Calculated properties

Calculations on Li2NiSn3O8 in R-3m with r2SCAN+U yield a magnetic moment of 0.00 μB/atom.

Calculations on MnInAlSe4 in I-4 with r2SCAN+rVV10 yield a magnetic moment of 0.00 μB/atom.

With r2SCAN+U+rVV10, we obtain for K6V3Cl14 in P3, trigonal a magnetic moment of 0.30 μB/atom.

With r2SCAN, we obtain for VAuGa2 in P4/mmm a magnetic moment of 0.00 μB/atom.

With r2SCAN, we obtain for V2Ir3Zn in P4/mmm a magnetic moment of 0.00 μB/atom.

With r2SCAN+rVV10, we obtain for Y6FeI10 in P-1, triclinic a magnetic moment of 0.12 μB/atom.

With r2SCAN, we obtain for Ta3Mn4Ga in P4/mmm, tetragonal a magnetic moment of 0.72 μB/atom.

With r2SCAN, we obtain for Tl4NpO5 in I4/m, tetragonal a magnetic moment of 0.00 μB/atom.

Calculations on MnPt8 in I4/mmm, tetragonal with r2SCAN yield a magnetic moment of 0.62 μB/atom.

Calculations on Nb2Mn3Ru in C2/m, monoclinic with r2SCAN yield a magnetic moment of 0.00 μB/atom.

Calculations on NaPu2F6 in I4/mmm, tetragonal with r2SCAN+U yield a magnetic moment of 0.00 μB/atom.

With r2SCAN, we obtain for Zr2CuZn3 in Pmm2 a magnetic moment of 0.06 μB/atom.

With r2SCAN, we obtain for KNa2PuO5 in Immm, orthorhombic a magnetic moment of 0.00 μB/atom.

With r2SCAN, we obtain for K3NaTc2O8 in C2/m, monoclinic a magnetic moment of 0.00 μB/atom.

With r2SCAN, we obtain for ScTiCoRu in F-43m, cubic a magnetic moment of 0.00 μB/atom.

Calculations on CaLa2In2 in P4/mbm, tetragonal with r2SCAN yield a magnetic moment of 0.21 μB/atom.

With r2SCAN+rVV10, we obtain for Cs2LiPuCl6 in Fm-3m, cubic a magnetic moment of 0.50 μB/atom.

With r2SCAN, we obtain for Y5AuIn4 in P4/mmm, tetragonal a magnetic moment of 0.01 μB/atom.

Calculations on CrV3Sb2(PO4)6 in P1, triclinic with r2SCAN+U yield a magnetic moment of 0.03 μB/atom.

Calculations on K3InNp2O9 in P-3m1, trigonal with r2SCAN yield a magnetic moment of 0.00 μB/atom.

Calculations on KPbMoF6 in P-31c, trigonal with r2SCAN+U yield a magnetic moment of 0.33 μB/atom.

With r2SCAN, we obtain for NiPdPtIn in F-43m, cubic a magnetic moment of 0.00 μB/atom.

Calculations on Sr2Mn3As2O2 in I4/mmm, tetragonal with r2SCAN yield a magnetic moment of 0.00 μB/atom.

Calculations on NaNi(NO3)2 in R-3 with r2SCAN+U yield a magnetic moment of 0.10 μB/atom.